DFT results

Crystal	Space group	System	Functional	Remark	Result
TaGeP	P4/nmm	-	vdW-DF-cx	-	N(E) within ~0.2 eV of EF 0.237 states/eV per atom
CuCo2Ni3	P-3m1	on the lattice of Ti3Co2Cu	r²SCAN	-	magnetization M 1.04 μ_B/atom
C15 Co2Ti	-	-	HSE12	-	lowest q = 0 optical phonon frequency ν_opt (minus sign if imaginary) -104.1 cm^-1
TlHSiF6	P1	-	r²SCAN	doubtful: it includes the strain energy of another functional's geometry	formation energy per atom -2.71 eV/atom